Calculated properties

crystal & system & method & q$_{Bader}$ of the reacting C atom at the transition state [e] & q$_{Bader}$ of the reacting H atom at the transition state [e] \\
\hline
pristine W(110) & reaction HfCp2Cl2 → C10H9Cl2Hf* + H* (by C-H scission; HfCp2Cl2 = dichlorobis(cyclopentadienyl)hafnium) at a full inhibitor layer of acetylacetone (enol) (bound by Hacac → C5H7O2* + ½ H2; 2.7 per nm²), 1.48 nm² cell & r²SCAN+rVV10 & -0.30 & -0.12 \\
pristine Ru(0001) & reaction Ru(cymene)(chd) → C16H21Ru* + H* (by C-H scission; Ru(cymene)(chd) = (1,3-cyclohexadiene)(p-cymene)ruthenium) at a full inhibitor layer of acetic acid (bound by AcOH → C2H3O2* + ½ H2; 7.6 per nm²), less one molecule per cell,, 1.57 nm² cell & r²SCAN+rVV10 & -0.13 & 0.02 \\